| compound | case | method | remark | average magnitude of the ⁶⁷Zn quadrupole coupling constant C_Q over all Zn atoms [MHz] | mean absolute ⁶⁷Zn quadrupolar coupling constant C_Q over the 3 sites coordinated by 3 O atoms [MHz] | mean absolute ⁶⁷Zn quadrupolar coupling constant C_Q over the 19 sites coordinated by 4 O atoms [MHz] |
|---|---|---|---|---|---|---|
| amorphous InGaZnO4 of low density (5.24 g/cm³) | 24 Zn atoms, defect-free, quenched sample 1 | HSE06 on r2SCAN geometries | such values missed their lab check; a learned potential made the glass | 26.8 | 50.6 | 23.8 |